Computed values

crystal & case & functional & remark & result \\
\hline
CHC(O)NC(a) → CNCO(a) + CH(a) on the ruthenium (10$\bar{1}$5) surface & - & optB88-vdW//rev-vdW-DF2 & not checked against measurements & reaction energy with each species adsorbed separately -0.42 eV \\
gaseous OsO4 & name: osmium tetroxide & PBE0-D3(BJ)//ωB97X-D3(BJ) & not checked against measurements & EA_vert 1.91 eV; adiabatic electron affinity 2.28 eV; VDE (anion) 2.69 eV \\
Zn/O co-substituted B1-Al$_{0.75}$Sc$_{0.25}$N (Zn on 8.33% of cation sites, O on 8.33% of anion sites) & fully relaxed Al$_{32}$Sc$_{12}$Zn$_{4}$N$_{44}$O$_{4}$ supercell, one special quasi-random structure & GGA-PBEsol & the same calculation in r2SCAN+rVV10 missed its lab check & relative energy (wurtzite phase = 0) 106.5 meV per formula unit \\
wurtzite Al0.83Sc0.17N with Y on 16.7% of the cation sites & stress-free, one quasi-random Al32Sc8Y8N48 cell & r2SCAN+rVV10 & - & Al effective coordination number 3.9; average first-shell bond length of Al 1.915 Å; Y effective coordination number 4.0; average first-shell bond length of Y 2.211 Å; Sc effective coordination number 4.0; average first-shell bond length of Sc 2.090 Å \\